| Crystal | Space group | Case | Functional | Remark | Result |
|---|---|---|---|---|---|
| B1 GaN | - | -2% biaxial strain parallel to (111) | GGA-PBEsol | - | strain energy per atom 14.24 meV atom⁻¹; average in-plane stress (tensile positive) -12.59 GPa |
| Sr2PbO4-type Cd2SnO4 | - | -1.2% biaxial strain parallel to (100) | r2SCAN+SOC | - | strain energy per atom 2.858 meV atom⁻¹; average in-plane stress (tensile positive) -3.058 GPa |
| Ga2Se2Te | I41md | +1% uniaxial strain along [001] | AM05 | - | strain energy per atom 0.234 meV atom⁻¹; stress along the uniaxial loading direction (positive for tension) 0.356 GPa |
| hexagonal-diamond Ge | P63/mmc, no. 194 | under uniaxial strain of +2% in the [1-100] direction | LDA | - | strain energy per atom 3.384 meV atom⁻¹; stress along the uniaxial loading direction (positive for tension) 2.304 GPa |
| MgRuPdIn | F-43m, no. 216 | -2.4% biaxial strain parallel to (111) | PET-OMAD-S (machine-learned potential) | - | strain energy per atom 17.26 meV atom⁻¹; average in-plane stress (tensile positive) -7.496 GPa |
| Si3GeSn2 | P3m1 | -2.25% biaxial strain in the (0001) plane | r²SCAN | - | strain energy per atom 13.49 meV atom⁻¹; average in-plane stress (tensile positive) -3.890 GPa |
| HfTiAl2 | P4/mmm | +3% shear strain between [001] and [110] | PET-MAD-S 1.6 (machine-learned potential) | - | strain energy per atom 5.176 meV atom⁻¹; shear stress component 3.210 GPa |
| rock-salt InSe | - | +0.75% biaxial strain parallel to (001) | vdW-DF3-opt2 | doubtful: the k-mesh, or the interpolation on it, may be too coarse | strain energy per atom 0.938 meV atom⁻¹; average in-plane stress (tensile positive) 0.671 GPa |
| Al8P4As3Sb | P3m1, no. 156 | under uniaxial strain of -0.75% in the [11-20] direction | GGA-PBEsol | - | strain energy per atom 0.433 meV atom⁻¹; stress along the uniaxial loading direction (positive for tension) -0.832 GPa |
| Mg2AgZn2Hg | C2/m, no. 12 | +0.75% biaxial strain parallel to (001) | PET-OMat-S (machine-learned potential) | - | strain energy per atom 0.637 meV atom⁻¹; average in-plane stress (tensile positive) 0.710 GPa |
| GaAl3PAs3 | Cm, no. 8 | -0.5% biaxial strain parallel to (010) | r²SCAN | - | strain energy per atom 0.587 meV atom⁻¹; average in-plane stress (tensile positive) -0.850 GPa |
| ZnSe | - | under uniaxial strain of +1.5% in the [110] direction | GGA-PBEsol | - | strain energy per atom 1.211 meV atom⁻¹; stress along the uniaxial loading direction (positive for tension) 1.153 GPa |